{"formula": "pristine Ta(110)", "case": "surface Ta atom (bonded to 10 Ta, and to F of the adsorbate; level with the adsorbate-free surface's top heavy atom; one of 5 alike) beside reacted SiF4 (split into F3Si (on Ta) and F (on Ta)), coverage 0.81 per nm²", "xc": "r²SCAN ΔSCF on r²SCAN+rVV10 geometries", "remark": "its lab check passed, but had no case like this; other products may be lower", "core-level Ta 4f7/2 binding energy (from the Fermi level, calibrated to one measured line) [eV]": 22.22, "core-level Ta 4f7/2 binding-energy shift (relative to the substrate's own line) [eV]": 0.65, "initial-state part of the Ta 4f7/2 shift (relative to the substrate's own line) [eV]": 0.79, "final-state (screening) part of the Ta 4f7/2 shift (relative to the substrate's own line) [eV]": -0.14}
{"formula": "β-Ga2O3", "sg": "C2/m", "case": "S on O's site, charge +3, spin 1/2, on the O site with 3 Ga at a mean 1.91 Å, about C1 symmetry, nucleus: O with 3 Ga at 1.86 to 1.98 Å, 2.7 Å from the atom with the most spin", "xc": "r²SCAN on HSE06 geometries", "remark": "this charge is never the stable one; in a test radical the isotropic part was over 25% off the all-electron value", "isotropic ¹⁷O hyperfine coupling a [MHz]": -21.9, "axial ¹⁷O hyperfine coupling b (A∥ = a + 2b) [MHz]": -14.4}
{"formula": "amorphous In-Zn mixed oxide with a molar In-to-Zn ratio of 2:1", "case": "O atom (neighbours In at 2.15 Å (which has 6 O), In at 2.17 Å (5 O), In at 2.28 Å (6 O), In at 2.37 Å (5 O); 2.5 Å from the defect) at an O vacancy (charge +2; the missing O was bonded to 3 In; nearest metals In at 2.3 Å, In at 2.7 Å, In at 2.8 Å, Zn at 2.9 Å and Zn at 3.0 Å), 1 eV broadening, energy scale calibrated to ZnO's measured peak", "xc": "LAK with a full core hole on r²SCAN geometries", "remark": "not checked against measurements; a learned potential made the glass; includes a lasting rearrangement of the glass", "peak cross-section of the O K-edge absorption (1st of 3 peaks) [Mb]": 0.89, "peak cross-section of the O K-edge absorption (2nd of 3 peaks) [Mb]": 0.63, "peak cross-section of the O K-edge absorption (3rd of 3 peaks) [Mb]": 0.78}
{"formula": "hydrogen interstitial close to the amorphous La2O3/amorphous SiO2 interface", "case": "4.2 Å into the amorphous SiO2 from interface 1, bonded to 1 O at charge +1, bonded to 1 Si at charge -1", "xc": "HSE", "remark": "one site in one model; a metastable level; its depth differs with its charge; this method missed its lab check; includes rebonding", "mass-weighted displacement ΔQ between the charge states (0/-1) [amu^½ Å]": 10.9}
{"formula": "α-Al2O3", "sg": "R-3c", "case": "Ga on Al's site next to a vacancy of O, charge -2, atom: Ga with 4 O at 2.13 to 2.73 Å and 3 Al at 2.33 to 2.65 Å, part of the defect", "xc": "HSE06 ΔSCF on r²SCAN geometries", "remark": "such values missed their lab check, which had only other elements", "core-level Ga 2p binding-energy shift (relative to Ga on Al's site at charge 0) [eV]": -2.88}
{"formula": "a single Bi adatom on bare GaN(10-10)", "xc": "GGA-PBEsol", "remark": "the same calculation in r2SCAN+rVV10 missed its lab check on barriers", "hopping diffusion barrier in the easiest direction [eV]": 0.644, "hopping diffusion barrier in the second easiest direction [eV]": 1.430}
{"formula": "isolated Zn atom adsorbed at the B-type ledge of Ag(111) (triangular microfacet geometry)", "xc": "GGA-PBEsol", "energy at the step's foot relative to the terrace [eV]": -0.508}
{"formula": "C", "sg": "Fd-3m", "case": "substitutional rhenium atom, charge +1, spin 1, about Td symmetry, nucleus: C with 4 C at 1.54 Å, 3.57 Å from the atom with the most spin, mean of 6 alike", "xc": "r²SCAN on HSE06 geometries", "remark": "in a test radical the isotropic part was over 25% off the all-electron value", "isotropic ¹³C hyperfine coupling a [MHz]": 0.15, "axial ¹³C hyperfine coupling b (A∥ = a + 2b) [MHz]": 0.43}
{"formula": "S-doped AlN (P63mc, 1.39% of N sites substituted, 6.7×10²⁰ cm⁻³)", "case": "periodic array of neutral dopants, at the undoped r2SCAN lattice, site symmetry m, no spin-orbit coupling", "xc": "r²SCAN", "remark": "not checked against measurements", "band velocity relative to the undoped band's (corrected for the array's band folding, conduction band, at the level that one electron per dopant would reach)": 0.94, "spectral weight kept by the unfolded band (conduction band, at the level that one electron per dopant would reach) [%]": 87, "share of the band on S (conduction band, at the level that one electron per dopant would reach) [%]": 1.3, "share of the band on the replaced atom before doping (conduction band, at the level that one electron per dopant would reach) [%]": 0.7}
{"formula": "ordered GeSe0.25S0.75", "sg": "P-1", "case": "interstitial gold atom, an ordered alloy", "xc": "G₀W₀@r²SCAN + r²SCAN+rVV10 relaxation energies", "remark": "a lower state may be missing; spin-orbit coupling matters here, and is left out; less sure for a partly filled d or f shell; not converged with the cell's size; not checked against measurements", "transition level above valence band (+1/-1) [eV]": 1.16}
{"formula": "the aqueous cleavage of the Y-O bond of Y(OH)F(H2O)-OY(OH)2(H2O) (a cluster model of Y2O3) by H2O2 (keeping its O-O bond)", "case": "3 further explicit waters, etchant at 1 mol/L, a path on which the metal first binds the new group", "xc": "PBE0-D3(BJ)/SMD//B3LYP-D4", "remark": "this method missed its lab check; includes the metal's uptake of water; the metal may hold too few waters; forms with a further bridge, which can be much lower, were left out", "Gibbs energy of the reactant complex relative to the separated reactants (25 °C) [kJ/mol]": -73.1, "Gibbs energy of the first transition state relative to the separated reactants (Y-O forms and H transfer, 25 °C) [kJ/mol]": -52.6, "Gibbs energy of the intermediate relative to the separated reactants (with the bond whole and a new group other than water on the metal, 25 °C) [kJ/mol]": -79.0, "Gibbs energy of the second transition state relative to the separated reactants (Y-O breaks, 25 °C) [kJ/mol]": -47.8, "Gibbs energy of the product complex relative to the separated reactants (25 °C) [kJ/mol]": -64.3}
{"formula": "freestanding (010)-oriented monoclinic Hf0.5Zr0.5O2 (P21/c) thin film with a thickness of 6 cation layers", "case": "Hf and Zr in alternate planes, with 1 × (3 O replaced by 2 N) on each face per 27 Å² cell", "xc": "r²SCAN+rVV10", "remark": "the same calculation in HSE06 missed its lab check; the k-mesh can miss a band edge", "ionisation energy (from the bulk band edge, face with the higher vacuum level) [eV]": 6.23}